First-principles data

| Formula | Case | Theory | Remark | Result |
|---|---|---|---|---|
| the aqueous cleavage of the Si-O bond of Si(OH)F2-OH by OH⁻ | 3 further explicit waters, etchant at 1 mol/L, associative path | r2SCAN-D4/SMD//B3LYP-D4 | this method missed its lab check; the change with temperature is unreliable | log10(k_Eyring/s⁻¹) per bond at 80 °C with 1 mol/L etchant 3.5 |
| the aqueous cleavage of the Al-O bond of Al(OH)2(H2O)-OAl(OH)2(H2O) (a cluster model of Al2O3) by H2PO4⁻ | 3 further explicit waters, etchant at 1 mol/L, a path on which the metal first binds the new group | LC-ωPBE-D3(BJ)/SMD//B3LYP-D4 | this method missed its lab check; the change with temperature is unreliable; the metal has fewer neighbors than in many solids, so may react far more easily than its film; the metal may hold too few waters; ωB97M-V's barriers on metals are below measured ones; forms with a further bridge, which can be much lower, were left out | log10(k_Eyring/s⁻¹) per bond at 80 °C with 1 mol/L etchant 6.7; log10(k_Eyring/s⁻¹) per bond at 160 °C with 1 mol/L etchant 7.8 |
| aqueous Ge–Ge bond scission in the Ge model cluster GeH2(GeH3)–GeH3 by HF | adduct-free direct pathway, 1 M etchant, 3 added explicit waters | PBE0-D3(BJ)/SMD//B3LYP-D4 | this method missed its lab check; the change with temperature is unreliable; ωB97M-V's barriers for Ge and SiGe are far above those from measured etch rates | log10(k_Eyring/s⁻¹) per bond at 80 °C with 1 mol/L etchant -12.6 |
| the aqueous cleavage of the Ge-H bond of GeH(GeH3)2-H (a cluster model of germanium) by HCl | 3 further explicit waters, etchant at 1 mol/L, its parts already together, direct path with no adduct | r2SCAN-D4/SMD//B3LYP-D4 | this method missed its lab check; the change with temperature is unreliable; ωB97M-V's barriers for Ge and SiGe are far above those from measured etch rates | log₁₀(k_TST/s⁻¹) per bond (80 °C, [preassociated etchant] = 1 M) -4.4 |
| aqueous Si-N bond scission in Si(NHSiH3)F2-NHSiH3 (a cluster representing silicon nitride) by HF in the presence of H3O⁺ | associative mechanism, 3 additional explicit waters, preformed etchant complex at 1 mol/L | LC-ωPBE-D3(BJ)/SMD//B3LYP-D4 | this method missed its lab check; the change with temperature is unreliable; ωB97M-V's Si-N barriers are far below those from measured etch rates | log₁₀(k_TST/s⁻¹) per bond (80 °C, [preassociated etchant] = 1 M) 4.7 |
| aqueous cleavage of the Si-P bond of SiH2(OH)-PH2 (a cluster model of phosphorus-doped silicon) by water | associative mechanism, in pure water, 3 extra water molecules treated explicitly | DLPNO-CCSD(T)/CBS//B3LYP-D4 plus ωB97M-V/SMD solvation | this method missed its lab check; the change with temperature is unreliable | base-10 logarithm of the per-bond Eyring rate (s⁻¹) in neat water at 80 °C -4.2; base-10 logarithm of the per-bond Eyring rate (s⁻¹) in neat water at 160 °C -2.4 |
| wet-etch step in which aqueous OH⁻ breaks the Si-O bond of the SiO2 cluster model SiF3-OSi(OH)3 | 1 M etchant, 3 more waters treated explicitly, associative channel | PBE0-D3(BJ)/SMD//B3LYP-D4 | this method missed its lab check; the change with temperature is unreliable | log10(k_Eyring/s⁻¹) per bond at 80 °C with 1 mol/L etchant 2.3 |
| the aqueous cleavage of the Ge-Ge bond of Ge(OH)3-GeH3 (a cluster model of germanium) by water | 3 further explicit waters, in pure water, associative path | ωB97M-V/C-PCM//B3LYP-D4 | this method missed its lab check; the change with temperature is unreliable; ωB97M-V's barriers for Ge and SiGe are far above those from measured etch rates | base-10 logarithm of the per-bond Eyring rate (s⁻¹) in neat water at 80 °C -12.7; base-10 logarithm of the per-bond Eyring rate (s⁻¹) in neat water at 160 °C -9.6 |
| aqueous cleavage of the Si-Cl bond of Si(OSiH3)(OH)2-Cl (a cluster model of SiO2 with leftover Cl) by water (helped by HF) | 1 M etchant, 3 more waters treated explicitly, associative channel | ωB97M-V/C-PCM//B3LYP-D4 | this method missed its lab check; the change with temperature is unreliable | log10(k_Eyring/s⁻¹) per bond at 80 °C with 1 mol/L etchant 3.6 |
| the aqueous cleavage of the Si-Si bond of Si(SiH3)2(OH)-SiH3 (a cluster model of silicon) by water | 3 further explicit waters, in pure water, associative path | ωB97M-V/C-PCM//B3LYP-D4 | this method missed its lab check; the change with temperature is unreliable | base-10 logarithm of the per-bond Eyring rate (s⁻¹) in neat water at 80 °C -5.6; base-10 logarithm of the per-bond Eyring rate (s⁻¹) in neat water at 160 °C -3.7 |
| the aqueous cleavage of the Si-N bond of Si(NHSiH3)2F-NHSiH3 (a cluster model of silicon nitride) by HF2⁻ with NH4⁺ | 3 further explicit waters, etchant at 1 mol/L, its parts already together, associative path | ωB97M-V/C-PCM//B3LYP-D4 | this method missed its lab check; the change with temperature is unreliable; ωB97M-V's Si-N barriers are far below those from measured etch rates | log₁₀(k_TST/s⁻¹) per bond (80 °C, [preassociated etchant] = 1 M) 2.7 |
| HOCl-induced oxidation in water of the Ge–Si linkage in a Ge(SiH3)(OH)2–SiH3 cluster representing SiGe | 3 additional explicit water molecules, 1 M etchant, stepwise oxidation | PBE0-D3(BJ)/SMD//B3LYP-D4 | this method missed its lab check; the change with temperature is unreliable; ωB97M-V's barriers for Ge and SiGe are far above those from measured etch rates | log10(k_Eyring/s⁻¹) per bond at 80 °C with 1 mol/L etchant 2.8 |
| aqueous Si-N bond-breaking etch reaction between two HF molecules and the Si(NH2)3-NH2 cluster model of SiN_x | associative mechanism, 3 additional explicit waters, preformed etchant complex at 1 mol/L | DLPNO-CCSD(T)/CBS//B3LYP-D4 plus ωB97M-V/SMD solvation | this method missed its lab check; the change with temperature is unreliable; ωB97M-V's Si-N barriers are far below those from measured etch rates | log₁₀(k_TST/s⁻¹) per bond (80 °C, [preassociated etchant] = 1 M) 6.5 |
| OH⁻-induced B–F cleavage of the [BF3-F]⁻ anion in water | adduct-free direct pathway, 1 M etchant, 3 added explicit waters | LC-ωPBE-D3(BJ)/SMD//B3LYP-D4 | this method missed its lab check; the change with temperature is unreliable; continuum solvation is poor at so high a charge | log10(k_Eyring/s⁻¹) per bond at 80 °C with 1 mol/L etchant -18.8 |
| reaction of liquid water with Ge(GeH3)2(SiH3)-H (a cluster model of SiGe) that breaks the Ge-H bond | direct pathway with no adduct intermediate, in pure water, 3 extra water molecules treated explicitly | r2SCAN-D4/SMD//B3LYP-D4 | this method missed its lab check; the change with temperature is unreliable; ωB97M-V's barriers for Ge and SiGe are far above those from measured etch rates | base-10 logarithm of the per-bond Eyring rate (s⁻¹) in neat water at 80 °C -14.6; base-10 logarithm of the per-bond Eyring rate (s⁻¹) in neat water at 160 °C -11.1 |
| cleavage of the Ge–O bond by HBr in water for the Ge(OH)3-OGe(OH)3 cluster model of GeO2 | associative mechanism, 3 additional explicit waters, preformed etchant complex at 1 mol/L | r2SCAN-D4/SMD//B3LYP-D4 | this method missed its lab check; the change with temperature is unreliable | log₁₀(k_TST/s⁻¹) per bond (80 °C, [preassociated etchant] = 1 M) 5.9 |